HSE06 on r²SCAN geometries gives an O atom (neighbours Ga at 1.81 Å (which has 4 O), Zn at 1.91 Å (4 O), Zn at 1.96 Å (5 O); 5.08 Å from the defect) at interstitial H (charge 0; as H on metal; nearest metals Zn at 1.7 Å, Zn at 1.8 Å, Zn at 2.1 Å, Ga at 3.3 Å and Ga at 3.5 Å) in amorphous gallium zinc oxide with an atomic Ga:Zn ratio of 2:1 (remark: a learned potential made the glass; this form is never the stable one in HSE06) an A_iso(¹⁷O) of -18.0 MHz, a principal value of A(¹⁷O) with the smallest magnitude of -5.0 MHz, a ¹⁷O hyperfine principal value (intermediate in magnitude) of -5.4 MHz and a largest-magnitude principal value of the ¹⁷O hyperfine tensor of -43.7 MHz.
HISS + one-dimensional multiphonon theory with HSE06 coupling gives a vacancy of Ga next to interstitial H in wurtzite GaN (P63mc) (net spin 1 μB at charge -1 and 0 μB at charge -2) (remark: from an extrapolated curve; other routes probably dominate; such values missed their lab check badly, and real capture can be far faster) a direct non-radiative multiphonon capture cross-section for holes at room temperature, defect initially in charge state -2 of 6.8e-20 cm².
PBE0-D3(BJ) on r²SCAN+rVV10 geometries gives the reaction Na-O + H2O → Na-OH + H-O of one molecule with one Na-O bond in Na2Si2O5 in the amorphous state (for cleavage of one typical Na–O bond of length 2.23 Å, Na center bound to 5 O, departing O bound to 1 Si and 3 Na, angles at O of 97°, 97° and 134° to the bond) (remark: the same calculation in r2SCAN+rVV10 missed its lab check on reaction energies; a learned potential made the glass; other bonds change too; the search is unsure in glasses with a metal; the attacked bond doesn't fully break) an E(product) − E(empty glass) − E(free molecule) of 0.49 eV.
a collision-limit estimate on ωB97M-V//PBE0-D3(BJ) with Lindemann falloff gives the gas-phase reaction AlH(CH3)Br → AlH(CH3) + Br (remark: not checked against measurements) a log10(k_max / s⁻¹) at 300 °C in 100 Pa N2, with k_max an upper bound on the rate constant of -23.6.
ωB97M-V//ωB97X-D3(BJ) gives the gas-phase dissociation GaCl2(StBu)⁻ → GaCl2⁻ + StBu (remark: not checked against measurements) a 0 K dissociation energy of 1.69 eV.
HSE06-D3(BJ)//r²SCAN+rVV10 predicts that the reaction Ge-H* + SiH2Cl2 → Ge-Cl* + SiH3Cl on Ge(100)-(2×1), with one H on each dimer atom (1.28 nm² cell) (remark: r2SCAN+rVV10 missed its lab check on barriers) has an activation barrier from the adsorbed state of 1.34 eV and an E_TS relative to the separated reactants of 0.90 eV.
HSE06//r²SCAN+rVV10 predicts that the reaction HF(g) → HF(surface, split or whole) on surface obtained by adsorbing 6.0 HF per nm² on bare a-InGaZnO4 (periodic surface cell, 1.16 nm² in area) (remark: not checked against measurements; a rebuilt layer, which a real surface needn't reach; one patch of a glass that a learned potential made) has a mean differential reaction energy over the range from zero to this coverage of -1.47 eV and a mean energy of reaction for raising the coverage from 3.4 per nm² to this value of -1.23 eV.
PBEsol + Boltzmann transport with electron-phonon scattering gives sudburyite (PdSb) (P6_3/mmc) (remark: the same calculation in r2SCAN missed its lab check) an a-axis phonon-limited resistivity at 295 K of 13.6 uOhm cm, a ρ_ph along the c axis at 295 K of 15.6 uOhm cm, an electron-phonon resistivity ρ_e-ph at 295 K (inverse of the orientationally averaged conductivity) of 14.2 uOhm cm and an EMFP at 295 K (ρλ product / phonon-limited resistivity) of 7.09 nm.
r²SCAN+rVV10 gives the etch step (*Si)SiHF2 + HF(g) + H2O(g) → *SiH + H2O(g) + SiHF3(g) (HF breaking the last Si-Si back bond, with H2O as the proton's relay) on Si(111) with one H bonded to every outermost Si atom (periodic surface cell, 1.15 nm² in area) (remark: not checked against measurements) an E_ads of both molecules together before reaction (negative if bound) of -0.85 eV, a reaction energy at infinite separation of both reactants and products of -1.45 eV, an energy of the adsorbed products relative to the separated reactants, before desorption of -1.78 eV and a total desorption energy of both gaseous products of 0.34 eV.
PBE0-D3(BJ)//ωB97X-D3(BJ) predicts that the gas-phase dissociative ionization e⁻ + MoCl3(OEt) → MoCl3 + OEt⁺ (rearranged) + 2 e⁻ (remark: not checked against measurements) has a thermodynamic threshold energy at 0 K of 9.59 eV.
LAK ΔSCF on r²SCAN geometries gives an O atom (bonded to 3 Hf at 2.00 to 2.13 Å; 2.8 Å from the defect's centre; 4.2 Å into the monoclinic HfO2(010) from the electrode's outer plane) at F on O's site (2.0 Å into the monoclinic HfO2(010) from the electrode's outer plane) in a stack of (010)-oriented monoclinic HfO2 between two (001)-oriented TiN electrodes with O added at an areal density of 3.7 nm⁻² (remark: atoms' shifts narrowly missed their lab check; one small model of the interface; the oxide's binding energies are probably too high) a Fermi-level-referenced O 1s binding energy (calibrated with one measured line) of 530.85 eV.
PBE0-D3(BJ)/SMD//B3LYP-D4 with 12 explicit outer waters gives the aqueous equilibrium [Fe(H2O)6]³⁺ + C2H2N3⁻ ⇌ [Fe(C2H3N3)(OH)(H2O)4]²⁺ + H2O (ligand, in any protonation state: 1,2,4-triazole) (remark: the same calculation in ωB97M-V/SMD missed its lab check; the method's mean absolute error on like measurements is 2.2 log units) a log K for binding at 25 °C of 8.1.